{"formula": "(Sr, F) co-doped rutile TiO₂ with 1 Sr replacing Ti and 2 F replacing O in 8 formula units", "case": "lowest-energy configuration found, zero stress, space group Imm2, ideal rutile axes a ≤ b", "xc": "DFT-PBEsol", "remark": "the same calculation in r2SCAN+rVV10 missed its lab check; undoped rutile TiO2 comes out much too soft", "frequency of the a-polarised soft phonon [cm^-1]": 209, "soft-mode frequency (E ∥ b) [cm^-1]": 209, "soft-mode frequency (E ∥ c) [cm^-1]": 107, "relative contribution of the soft mode to the lattice dielectric constant along a": 0.48, "ratio of the soft-mode dielectric strength to the ionic permittivity along b": 0.48, "soft-mode share of the c-axis lattice permittivity": 0.12}
{"formula": "adsorbed WCl₅ on bare Ir(111)", "case": "molecular adsorption, coverage 0.98 nm⁻²", "xc": "r²SCAN+rVV10", "remark": "this method missed its lab check", "adsorption energy (negative if bound) [eV]": -3.76}
{"formula": "adsorbed-state conversion of Ti(NH)I₂ into Ti(HI)NI on (100)-oriented TiN with nitrogen/titanium surface termination", "xc": "harmonic transition-state theory on optB88-vdW//rev-vdW-DF2", "remark": "the same calculation in rev-vdW-DF2 missed its lab check on barriers", "log10(kf/s⁻¹) at 200 °C": -15.5, "log10(kf/s⁻¹) at 300 °C": -10.5, "log10(kf/s⁻¹) at 400 °C": -6.9, "lg(k_rev/s⁻¹) at 300 °C": 10.7}
{"formula": "gaseous GaH2I⁻", "case": "doublet, anion of: dihydridoiodogallium", "xc": "ωB97X-D3(BJ)", "mode 1 harmonic frequency (6 modes sorted low to high) [cm^-1]": 182, "mode 2 harmonic frequency (6 modes sorted low to high) [cm^-1]": 470, "mode 3 harmonic frequency (6 modes sorted low to high) [cm^-1]": 568, "mode 4 harmonic frequency (6 modes sorted low to high) [cm^-1]": 716, "mode 5 harmonic frequency (6 modes sorted low to high) [cm^-1]": 1752, "mode 6 harmonic frequency (6 modes sorted low to high) [cm^-1]": 1764}